{"compound": "a 4-atom Ta cluster on monolayer MoSe2", "system": "lowest form found, unreacted with the surface", "method": "r²SCAN+rVV10", "remark": "this method missed its lab check; rests on an intact structure that is metastable against reacting with the surface", "binding energy per atom against isolated adatoms (positive if bound) [eV]": 2.50, "energy to detach one atom as an isolated adatom [eV]": 3.78, "energy per atom relative to the bulk metal [eV]": 3.30, "binding energy per atom against free atoms (positive if bound) [eV]": 5.00, "energy to split into adsorbed clusters of 2 and 2 atoms [eV]": 6.02}
{"compound": "a 3-atom Ti cluster on bare tetragonal W2N(001), of the β-Mo2N type", "system": "lowest form found, unreacted with the surface", "method": "r²SCAN+rVV10", "remark": "this method missed its lab check; the intact adatom is only metastable; rests on an intact structure that is metastable against reacting with the surface; the program warned about an electronic state; the slab's magnetism may be an artefact; the surface is metastable, as it has a lower form", "binding energy per atom against isolated adatoms (positive if bound) [eV]": 0.19, "energy to detach one atom as an isolated adatom [eV]": 0.40}
{"compound": "a 6-atom Bi cluster on hydroxylated α-Al2O3(0001), with 15.3 bridging OH per nm²", "system": "lowest form found, unreacted with the surface", "method": "r²SCAN+rVV10", "remark": "this method missed its lab check", "binding energy per atom against isolated adatoms (positive if bound) [eV]": 1.81, "energy to detach one atom as an isolated adatom [eV]": 2.24, "binding energy per atom against free atoms (positive if bound) [eV]": 2.10, "energy to split into adsorbed clusters of 4 and 2 atoms [eV]": 1.12, "energy to split into adsorbed clusters of 3 and 3 atoms [eV]": 1.88}
{"compound": "Rh_2 on clean Ge(100)-p(2×2) with buckled dimers", "system": "lowest form found, including any reaction with the surface", "method": "rev-vdW-DF2", "remark": "the same calculation in r2SCAN+rVV10 missed its lab check; an atom lies within the surface; the lowest form lies wholly beneath the top layer; it reacts with the surface, and a lower structure may well be missing", "binding energy per atom against isolated adatoms (positive if bound) [eV]": -0.39, "energy per atom relative to the bulk metal [eV]": -0.03}
{"compound": "cluster of 3 rhenium atoms on the tungsten (110) surface with half a monolayer of oxygen ordered (2×1) in threefold hollow sites", "system": "lowest form found, including any reaction with the surface", "method": "r²SCAN+rVV10", "remark": "this method missed its lab check; it reacts with the surface, and a lower structure may well be missing", "binding energy per atom against isolated adatoms (positive if bound) [eV]": 1.53, "energy per atom relative to the bulk metal [eV]": 1.68, "binding energy per atom against free atoms (positive if bound) [eV]": 6.28}
{"compound": "1T-PtSe2-monolayer-supported Ni3 cluster", "system": "lowest form found, unreacted with the surface", "method": "r²SCAN+rVV10", "remark": "this method missed its lab check; rests on an intact structure that is metastable against reacting with the surface", "binding energy per atom against isolated adatoms (positive if bound) [eV]": 0.20, "energy to detach one atom as an isolated adatom [eV]": 0.55, "energy per atom relative to the bulk metal [eV]": 1.94, "binding energy per atom against free atoms (positive if bound) [eV]": 2.91}
{"compound": "3-atom Bi cluster on CH3-terminated Si(111), with one CH3 per top-layer Si atom", "system": "lowest form found, unreacted with the surface", "method": "rev-vdW-DF2", "remark": "the same calculation in r2SCAN+rVV10 missed its lab check", "binding energy per atom against isolated adatoms (positive if bound) [eV]": 1.70, "energy to detach one atom as an isolated adatom [eV]": 2.22, "binding energy per atom against free atoms (positive if bound) [eV]": 1.86}
{"compound": "Mg_4 on low-temperature (α) cristobalite SiO2(101), 4.9 F·nm⁻²", "system": "lowest form found, unreacted with the surface", "method": "rev-vdW-DF2", "remark": "the same calculation in r2SCAN+rVV10 missed its lab check", "binding energy per atom against isolated adatoms (positive if bound) [eV]": 0.20, "energy to detach one atom as an isolated adatom [eV]": 0.59, "energy per atom relative to the bulk metal [eV]": 1.03, "binding energy per atom against free atoms (positive if bound) [eV]": 0.34, "energy to split into adsorbed clusters of 2 and 2 atoms [eV]": 0.73}
{"compound": "Sb_5 on clean rutile TiO2(110)", "system": "lowest form found, unreacted with the surface", "method": "rev-vdW-DF2", "remark": "the same calculation in r2SCAN+rVV10 missed its lab check; depends on the slab's thickness", "binding energy per atom against isolated adatoms (positive if bound) [eV]": 1.07, "energy to detach one atom as an isolated adatom [eV]": 1.24, "binding energy per atom against free atoms (positive if bound) [eV]": 2.64, "energy to split into adsorbed clusters of 3 and 2 atoms [eV]": 1.35}
{"compound": "Zn2 cluster on Cu(100)", "system": "lowest form found, unreacted with the surface", "method": "DFT (PBEsol)", "remark": "the same calculation in r2SCAN+rVV10 missed its lab check", "binding energy per atom against isolated adatoms (positive if bound) [eV]": 0.08, "energy to detach one atom as an isolated adatom [eV]": 0.15, "energy per atom relative to the bulk metal [eV]": -0.12, "binding energy per atom against free atoms (positive if bound) [eV]": 1.71}
{"compound": "Mn5 cluster on Ti(0001)", "system": "lowest form found, unreacted with the surface", "method": "RPBE", "remark": "the same calculation in r2SCAN+rVV10 missed its lab check; a larger cell may hold a lower, longer shape; the slab's magnetism may be an artefact", "binding energy per atom against isolated adatoms (positive if bound) [eV]": 0.16, "binding energy per atom against free atoms (positive if bound) [eV]": 2.95}
{"compound": "Zn_3/TiC(100) (clean surface)", "system": "lowest form found, unreacted with the surface", "method": "r²SCAN+rVV10", "remark": "this method missed its lab check", "binding energy per atom against isolated adatoms (positive if bound) [eV]": 0.74, "energy to detach one atom as an isolated adatom [eV]": 1.16, "energy per atom relative to the bulk metal [eV]": 0.52, "binding energy per atom against free atoms (positive if bound) [eV]": 1.17}